| Crystal | Space group | Theory | Result |
|---|---|---|---|
| Zr₄AgAuN₂ | Amm2 | DFT (r2SCAN) | average Bader volume per Zr atom 14.3 Å^3; average Bader volume per Ag atom 21.9 Å^3; average Bader volume per Au atom 25.1 Å^3; average Bader volume per N atom 12.3 Å^3 |
| Ca₂IrSb₂ | C2/m | r2SCAN+rVV10 | average Bader volume per Ca atom 14.5 Å^3; average Bader volume per Ir atom 29.1 Å^3; average Bader volume per Sb atom 32.9 Å^3 |
| Sr₂V₂OF₁₀ | Cmce | r2SCAN+U | average Bader volume per Sr atom 16.1 Å^3; average Bader volume per V atom 7.0 Å^3; average Bader volume per O atom 16.7 Å^3; average Bader volume per F atom 14.1 Å^3 |
| Mg₆RhIr₂ | P-3m1 | DFT (r2SCAN) | average Bader volume per Mg atom 6.0 Å^3; average Bader volume per Rh atom 26.2 Å^3; average Bader volume per Ir atom 42.4 Å^3 |
| MgAu₅ | C2/m | DFT (r2SCAN) | average Bader volume per Mg atom 5.7 Å^3; average Bader volume per Au atom 19.8 Å^3 |
| La₃TiIn₁₂ | P4/mmm | DFT (r2SCAN) | average Bader volume per La atom 23.6 Å^3; average Bader volume per Ti atom 15.0 Å^3; average Bader volume per In atom 27.1 Å^3 |
| Y₆SbTe₃S₂ | C2/m | r2SCAN+rVV10 | average Bader volume per Y atom 16.6 Å^3; average Bader volume per Sb atom 39.1 Å^3; average Bader volume per Te atom 39.8 Å^3; average Bader volume per S atom 28.6 Å^3 |
| NaPb₂GaO₆ | R3 | DFT (r2SCAN) | average Bader volume per Na atom 7.4 Å^3; average Bader volume per Pb atom 14.7 Å^3; average Bader volume per Ga atom 7.3 Å^3; average Bader volume per O atom 13.6 Å^3 |